Calculated properties

Q: What does r2SCAN+U give for Na$_{2}$Ti$_{3}$Cl$_{8}$ in C2/m, monoclinic?
A: The Na-projected ⟨ω$_{ph}$⟩ is 139 cm^-1, the Ti-projected ⟨ω$_{ph}$⟩ is 190 cm^-1 and the Cl-projected ⟨ω$_{ph}$⟩ is 168 cm^-1.

Task: estimate the r2SCAN and HSE06 result for CuTiO3 in P-1.
Answer: highest longitudinal-optic (LO) polar mode frequency 852 cm^-1

Task: estimate the r2SCAN+rVV10 result for AsP$_{5}$ in Cm, monoclinic.
Answer: As-projected ⟨ω$_{ph}$⟩ 168 cm^-1 and P-projected ⟨ω$_{ph}$⟩ 287 cm^-1

Q: What does r2SCAN meta-GGA give for beta-brass (CuZn) in Pm$\bar{3}$m, cubic?
A: The unscreened plasma energy ħω_pl is 9.9 eV, the rms Fermi velocity √⟨v_F²⟩ is 1.40 ×10⁶ m/s, the ω$_{log}$ is 13 meV, the ħω̄_2 is 16 meV, the λ⟨ω²⟩ is 78 meV² and the energy below which phonons contribute 50% of the EPC constant λ is 13 meV.

Q: What does r2SCAN+rVV10 and r2SCAN give for Cu2BeGeTe4 in I-4?
A: The average ion-clamped dielectric constant is 14.04.

Q: What does r2SCAN meta-GGA give for Ba$_{3}$ZrSn$_{2}$O$_{9}$ in P$\bar{3}$m1, trigonal?
A: The volume per atom is 14 Å³ per atom.

Q: What does r2SCAN meta-GGA give for RbNa2BO3 in Pmmn?
A: The highest longitudinal-optic (LO) polar mode frequency is 1328 cm^-1.

Task: estimate the r2SCAN+SOC result for BaAu$_{2}$P$_{4}$ in Fddd, orthorhombic (remark: The undoped crystal's own electrons and holes change the coefficient by 10 μV/K or more up to 10¹⁸ per cm³ at 600 K and up to 10¹⁹ at 900 K, and the second set's often at heavier doping and lower temperature too. Those values hang on the gap, and on giving electrons and holes the same relaxation time. r2SCAN usually makes a gap too narrow. HSE06 gives these bands a gap of 0.75 eV).
Answer: 300 K intrinsic carrier concentration 2.7e+15 per cm³, 600 K intrinsic carrier concentration 9.8e+17 per cm³ and 900 K intrinsic carrier concentration 9.2e+18 per cm³